First-principles data

trigonal Al$_2$NP(11$\bar{2}$0) (P3m1, No. 156), 3.5-Å-thick slab by GGA-PBE -> surface energy 0.3 J m-2
orthorhombic Ga$_3$PAs$_2$(010) (Imm2, No. 44), 5.9-Å-thick slab by PBE+D3 -> surface energy 0.8 J m-2